Simulation summary

Within rev-vdW-DF2, Nb in place of one Cu atom 1.2 Å below the Cu(110) surface is found to have a height h of Nb above the top atoms of the bare surface of -1.03 angstrom, an off-site relaxation distance of niobium of 0.13 angstrom, a Nb–Cu nearest-neighbour distance of 2.58 angstrom, an AIM atomic charge q_Nb of 0.96 e and a maximum relaxation distance of any host atom of 0.18 angstrom.